Computed values

According to r2SCAN+U shifted to the HSE06 gap, O11U6 (#8) has a refractive index at 589 nm at 31° to the c axis of 1.72, a refractive index for 589 nm light polarised parallel to the b-axis of 2.18 and an index of refraction at 11° to the a-axis for a wavelength of 589 nm of 2.39.

At the r2SCAN+rVV10 shifted to the HSE06 gap level, C6H4F2 (#14) shows a RI at 589 nm (almost normal to the bc plane) of 1.56, a refractive index for 589 nm light polarised parallel to the b-axis of 1.80 and a refractive index at 589 nm at 7° to the c axis of 1.88.

At the r2SCAN+rVV10 shifted to the HSE06 gap level, ordered Ba0.8Ca0.2Te (#166) shows a n_⊥c (λ = 589 nm) of 2.56 and a n (E ∥ c, λ = 589 nm) of 2.57.

According to r2SCAN+rVV10 shifted to the HSE06 gap, PRb5Te (#123) has a n_⊥c (λ = 589 nm) of 2.51 and a n (E ∥ c, λ = 589 nm) of 2.64.

According to r2SCAN shifted to the HSE06 gap, Ag4O5Te (#87) has a n_⊥c (λ = 589 nm) of 2.87 and a n (E ∥ c, λ = 589 nm) of 2.25.

Measurements on PbS (Fm-3m) find a refractive index of 4 (at 1000 nm) and a refractive index of 4.19 (at 6000 nm). According to r2SCAN shifted to the HSE06 gap + SOC, PbS (#139) has a n_⊥c (λ = 589 nm) of 4.43 and a n (E ∥ c, λ = 589 nm) of 3.37.

At the r2SCAN shifted to the HSE06 gap level, ordered Ba1.5Sr0.5PaN3 (#12) shows a refractive index at 589 nm at 40° to the c axis of 2.88, a refractive index for 589 nm light polarised parallel to the b-axis of 2.97 and an index of refraction at 24° to the a-axis for a wavelength of 589 nm of 3.01.

At the r2SCAN shifted to the HSE06 gap level, Dy2MoO6 (C2/c) shows a refractive index for 589 nm light polarised parallel to the b-axis of 2.14, a refractive index at 589 nm at 3° to the c axis of 2.21 and a RI at 589 nm (almost normal to the bc plane) of 2.26.

At the r2SCAN+rVV10 shifted to the HSE06 gap level, Cl2F6KOs (#59) shows a refractive index n_a at 589 nm of 1.50, a refractive index for 589 nm light polarised parallel to the b-axis of 1.60 and a n (E ∥ c, λ = 589 nm) of 1.49.

At the r2SCAN+rVV10 shifted to the HSE06 gap level, PS (#14) shows a RI (589 nm, ⊥ bc plane) of 2.42, a n (E ∥ c, λ = 589 nm) of 2.48 and a refractive index for 589 nm light polarised parallel to the b-axis of 2.77.

According to r2SCAN+rVV10 shifted to the HSE06 gap, ClGaHgS (#156) has a n_⊥c (λ = 589 nm) of 2.90 and a n (E ∥ c, λ = 589 nm) of 2.56.

In experiments on F3Sb (Ama2), the refractive index is 1.574 (at 589 nm, least principal value) and the refractive index is 1.667 (at 589 nm, greatest principal value). According to r2SCAN shifted to the HSE06 gap + SOC, F3Sb (#40) has a refractive index n_a at 589 nm of 1.77, a refractive index for 589 nm light polarised parallel to the b-axis of 1.70 and a n (E ∥ c, λ = 589 nm) of 1.72.

According to r2SCAN shifted to the HSE06 gap, CuSbOSe (Pmc21) has a refractive index n_a at 589 nm of 3.97, a refractive index for 589 nm light polarised parallel to the b-axis of 3.26 and a n (E ∥ c, λ = 589 nm) of 3.30.

According to r2SCAN+rVV10 shifted to the HSE06 gap, AlK3Sc2Se6 (#12) has a refractive index at 589 nm normal to the ab plane of 2.41, a refractive index for 589 nm light polarised parallel to the b-axis of 2.71 and a refractive index n_a at 589 nm of 2.71.

At the r2SCAN shifted to the HSE06 gap level, AgCdCl4Cu (#74) shows a refractive index n_a at 589 nm of 1.96, a refractive index for 589 nm light polarised parallel to the b-axis of 2.02 and a n (E ∥ c, λ = 589 nm) of 1.97.

At the r2SCAN+U shifted to the HSE06 gap level, Mn11Ta4O21 (P-3c1) shows a n_⊥c (λ = 589 nm) of 2.15 and a n (E ∥ c, λ = 589 nm) of 2.12.